Calculations on a (100)-cut slab of TiMn2Ga3 (about 8 Å thick ({110} on the underlying tetragonal axes)) with SOGGA (remark: doubtful) yield a density of states within about 0.2 eV of the Fermi level of 0.702 states/eV per atom, a spin polarisation near the Fermi level of -10.75 % and a largest spin moment on one atom of 2.990 μB.
With MS0, we obtain for CuAlSeS (Cc, no. 9) a calculated band gap of 1.93 eV.
Calculations on a Br_{Te} center in CuCo2Te4 (I4_1/amd, no. 141) (1 in 16) with DFT-HSE06 yield a substitution energy of -0.04 eV.
Calculations on a Rh_{Cu} center in 2H delafossite cuprous aluminate (5.56% Rh) with DFT-r2SCAN yield a calculated widest gap near the Fermi level of 1.262 eV and a calculated gap between filled and empty levels of 0.228 eV.
As measured, GaN (P63mc) has a work function of 4.1 eV. Calculations on a (110)-oriented surface of rock salt gallium(III) nitride (13.4 Å film) with DFT-PBEsol yield a work function of 4.74 eV.
Calculations on a (110)-oriented surface of Au8Sn (I4/mmm, no. 139) (12.5 Å film) with DFT-PBEsol yield a mean distance to the nearest neighbour of 2.857 Å, a distance between the film's outermost nuclei of 10.40 Å and a shortest distance between two atoms of 2.835 Å.
Calculations on a Vac_{Si} (q = 0) center in Co3NiSiGe (Pmn2_1, no. 31) (24-atom cell, from the pure elements) with DFT-HSE06 (remark: doubtful: it includes the strain energy of another functional's geometry) yield a formation energy of 1.79 eV.
With DFT-HSE06, we obtain for a Zn_{Al} center in LaNiAl (P2_1/c, no. 14) (1 in 8) a density of states within about 0.4 eV of the Fermi level of 0.426 states/eV per atom.
When Ti (P63/mmc) is measured, the mean surface energy is 1.7 J/m². Calculations on a (10-11)-oriented surface of alpha-titanium (P6_3/mmc, no. 194) (19.8 Å film) with SevenNet-l3i5 (machine-learned potential) yield a surface energy of 1.07 J/m².
With DFT-HSE06, we obtain for a (0001)-cut slab of Cr3N2 (about 7 Å thick, with C for the outermost N) a work function of 6.18 eV.
Calculations on Cs4FeO3 (P-1, no. 2) with RS-DDH yield a calculated widest gap near the Fermi level of 2.508 eV, a calculated gap between filled and empty levels of 2.508 eV and a largest spin moment on one atom of 3.559 μB.
With DFT-HSE06, we obtain for a (110)-oriented surface of RuPtZnAl (F-43m, no. 216) (12.7 Å film) a work function of 4.81 eV.